Ru_Ti at the coincidence-site interface between C54 TiSi2(001) and bcc-Ta(110), one solute atom per 1.18 nm², matched at 6:15 surface cells, rotated by 10.7°, Ta strained by 1.6% and 0.2%, with a the shortest axis and c the longest by DFT (r2SCAN) (remark: not checked against measurements; an idealized interface, with no sites tried inside the Ta) -> segregation energy from a substitutional site in bulk TiSi2 (negative if bound) (most stable site) -0.75 eV
Ti→P substitution at the coincident-site-lattice interface of C54 TiSi2(001) and TaN(0001) (WC type, Ta-terminated), one solute atom per 1.38 nm², matched at 7:19 surface cells, rotated by 4.2°, TaN strained by -1.2% and -1.8%, with a the shortest axis and c the longest by DFT (r2SCAN) (remark: not checked against measurements; an idealized interface, with no sites tried inside the TaN; the host has moments that may be an artifact) -> segregation energy from a substitutional site in bulk TiSi2 (negative if bound) (most stable site) -3.64 eV
Si→Co substitution at the coincident-site-lattice interface of C54 TiSi2(001) and cubic 3C-SiC(111) (Si-terminated), one solute atom per 0.59 nm², matched at 3:7 surface cells, rotated by 10.7°, SiC strained by 1.6% and 1%, with a the shortest axis and c the longest by DFT (r2SCAN) (remark: not checked against measurements; an idealized interface, with no sites tried inside the SiC) -> segregation energy from a substitutional site in bulk TiSi2 (negative if bound) (most stable site) -2.53 eV